Calculations on the (110) surface of Ru4TaTi3 (space group P4/mmm) (film 4.3 angstroms in thickness) with DFT (r2SCAN) (remark: doubtful) yield an electron work function of 4.35 eV.
Calculations on the (101) surface of Ir3Ge (space group I4/mcm) (film 6.6 angstroms in thickness) with r2SCAN+SOC yield an electron work function of 4.97 eV.
With DFT (r2SCAN), we obtain for the (100) surface of Ga2ZnMgSr (space group I-4m2) (film 8.7 angstroms in thickness) an electron work function of 3.52 eV.
With hybrid DFT (HSE06), we obtain for the (10-10) surface of Ca6Pd2Ge (space group P-62m) (20.1 Å film) an electron work function of 2.76 eV.
With hybrid DFT (HSE06), we obtain for the (11-20) surface of Pt3Ba (space group R-3m) (film 6.8 angstroms in thickness) an electron work function of 3.68 eV.
Calculations on the (001) surface of CrZr2N3 (space group Immm) (film 9.3 angstroms in thickness) with DFT (PBEsol) yield an electron work function of 3.15 eV.
With DFT (r2SCAN), we obtain for the (110) surface of IrNbTaTi (space group F-43m) (film 13.4 angstroms in thickness) an electron work function of 4.42 eV.
Calculations on the (001) surface of Au6RhZr2 (space group C2/m) (film 6.2 angstroms in thickness) with hybrid DFT (HSE06) yield an electron work function of 4.85 eV.
Calculations on the (11-20) surface of Zr3NbAl2C2 (space group P3m1) (8.1 Å film) with r2SCAN+D3(BJ) yield an electron work function of 2.96 eV.
With r2SCAN+rVV10, we obtain for the (10-10) surface of Ni3Sr2 (space group P-3m1) (film 7.0 angstroms in thickness) an electron work function of 2.90 eV.
With DFT-LDA, we obtain for the (001) surface of Ca2RhN2 (space group I4/mmm) (12.2 Å film) an electron work function of 2.95 eV.
Calculations on a (001) film of Ti2MoGe2Si4 (about 13 Å thick (on the ordered crystal's own axes), with Sn for the outermost Si) with DFT (PBEsol) yield an electron work function of 3.69 eV.
With N12, we obtain for the (100) surface of Nb2ScB4 (space group Immm) (film 7.8 angstroms in thickness) an electron work function of 3.56 eV.
With BEEF-vdW, we obtain for the (110) surface of ZnZr4Hf (space group P4/mmm) (film 8.9 angstroms in thickness) an electron work function of 4.12 eV.
Calculations on a (100) film of Ti2Nb3Ru5 (about 13 Å thick ({211} on the underlying cubic axes), with Co for the outermost Ru) with DFT (r2SCAN) yield an electron work function of 3.96 eV.
Calculations on the (001) surface of IrScO4 (space group P21/c) (film 10.5 angstroms in thickness) with optPBE-vdW yield an electron work function of 5.76 eV.